Calculated properties

- clean cobalt (0001) surface, ordered monolayer of the alkyne C20H38 (R-C≡CH → RCC* + ½ H2, R = octadecyl): optB88-vdW on rev-vdW-DF2 geometries (remark: this kind of calculation missed its lab check) packing density with the lowest energy per molecule (out of 3.81, 4.76 and 5.44) 4.76 molecules/nm²
- gas-phase dissociation Co(acac)(C2H4)⁺ → Co(C2H4)⁺ + acac, acac: acetylacetonato: ωB97M-V//ωB97X-D3(BJ) (remark: not checked against measurements) dissociation energy at 0 K 4.18 eV
- H interstitial in amorphous In-Sn-Zn-O (In:Sn:Zn = 4:1:1), sample #6, 150 atoms: HISS + transition-state theory with r2SCAN prefactors (remark: a learned potential made the glass; the activation energy is too high, to judge by measurements on In-Ga-Zn oxides) activation energy of the defect's diffusivity (charge +1, 100 to 400 °C) 1.68 eV, log10 of the diffusivity's Arrhenius prefactor in cm²/s (charge +1, 100 to 400 °C) -0.2
- (0001) surface of α-Al2O3, hydroxylated with 15.3 bridging OH per nm², reaction O-H* + Si(OMe)4 → O-Si(OMe)3* + MeOH (first ligand exchange), simulation box cross-sectional area: 1.37 nm2: transition-state theory on r2SCAN+rVV10 (remark: this method missed its lab check on barriers) log10 of the rate constant of crossing the barrier in s⁻¹ (from the adsorbed state, 100 °C) 4.1, log10 of the rate constant of crossing the barrier in s⁻¹ (from the adsorbed state, 200 °C) 5.8, log10 of the rate constant of crossing the barrier in s⁻¹ (from the adsorbed state, 300 °C) 7.0, log10 of the rate constant of crossing the barrier in s⁻¹ (from the adsorbed state, 400 °C) 7.8